Simulation summary

At the BEEF-vdW level, CaNiO3(11-20) [R-3c] (thickness t = 5.3 Å) shows a density of states within about 0.2 eV of the Fermi level of 0.352 states/eV per atom.
According to DFT-HSE06, a (010) film of Ti5In (about 12 Å thick, with Nb for the outermost Ti) has a density of states within about 0.2 eV of the Fermi level of 1.021 states/eV per atom.
According to DFT-PBEsol, Pt4Rh3Ru2(1 0 0) [C2/m] (thickness t = 16.4 Å) has a density of states within about 0.2 eV of the Fermi level of 1.402 states/eV per atom.
According to DFT-HSE06, Co2PdSi2(1 0 0) [P4/mbm] (thickness t = 9.9 Å) (remark: doubtful: the cells may be in different spin or electronic states, so their differences needn't come from the stated change) has a density of states within about 0.2 eV of the Fermi level of 0.387 states/eV per atom.
At the DFT-PBEsol level, the (001) surface of Ba2Sr3Ca4 [C2/m] (8.6 Å film) shows a density of states within about 0.2 eV of the Fermi level of 1.452 states/eV per atom.
At the DFT-r2SCAN level, the (010) surface of Sr2NiGe2 [C2/m] (8.6 Å film) shows a density of states within about 0.2 eV of the Fermi level of 0.540 states/eV per atom.
At the DFT (LDA) level, the (001) surface of TaCo2B4 [Immm] (12.4 Å film) shows a density of states within about 0.2 eV of the Fermi level of 0.483 states/eV per atom.
At the HISS level, the (001) surface of Mg5ZnGa6 [Immm] (19.0 Å film) shows a density of states within about 0.2 eV of the Fermi level of 0.321 states/eV per atom.
According to DFT-PBEsol, the (001) surface of Ca2Ni2Ga3 [C2/m] (12.3 Å film) has a density of states within about 0.2 eV of the Fermi level of 0.486 states/eV per atom.
According to r²SCAN+D3(BJ)+SOC, the (100) surface of PtCu3 [I4/mmm] (3.7 Å film) (remark: doubtful) has a density of states within about 0.2 eV of the Fermi level of 0.477 states/eV per atom.
According to DFT-r2SCAN, Ru2Y3Zn [P4/mmm] has a density of states within about 0.2 eV of the Fermi level of 0.608 states/eV per atom.
According to DFT-r2SCAN, AgAuMn(1 1 0) [I4mm] (thickness t = 4.7 Å) has a density of states within about 0.2 eV of the Fermi level of 0.472 states/eV per atom, a spin polarisation near the Fermi level of -30.26 % and a largest spin moment on one atom of 4.418 μB.
At the DFT-r2SCAN level, AlLa2Ru2 [Immm] shows a density of states within about 0.2 eV of the Fermi level of 0.576 states/eV per atom.
At the r²SCAN+rVV10 level, CCr2Si2Y2(1 0 0) [C2/m] (thickness t = 4.3 Å) shows a density of states within about 0.2 eV of the Fermi level of 0.463 states/eV per atom, a spin polarisation near the Fermi level of 48.67 % and a largest spin moment on one atom of 2.938 μB.
At the rev-vdW-DF2 level, BiSSc2(11-20) [R-3m] (thickness t = 5.7 Å) shows a density of states within about 0.2 eV of the Fermi level of 0.552 states/eV per atom.
According to DFT-PBEsol, the (10-10) surface of GdCuCd [P-62m] (12.8 Å film) has a density of states within about 0.2 eV of the Fermi level of 1.315 states/eV per atom, a spin polarisation near the Fermi level of -28.12 % and a largest spin moment on one atom of 7.061 μB.